Task: estimate the r2SCAN meta-GGA result for CoNiSi4 (Pmmn) (+3% biaxial strain in the (100) plane).
Answer: a-axis lattice constant 3.678 angstrom, b 5.504 angstrom, c lattice constant 7.762 angstrom, density 4.860 g/cc, average nearest-neighbor distance ⟨d_NN⟩ 2.318 angstrom and shortest Co–neighbor distance in the first coordination shell 2.317 angstrom

Q: What does r²SCAN+D3(BJ) give for monoclinic C2CuN2Se2 (#12) (pressurized to 2 GPa) (remark: doubtful)?
A: The electronic density of states near the Fermi level (within about 0.2 eV) is 0.332 states/eV per atom and the maximum local spin moment is 0.000 μB.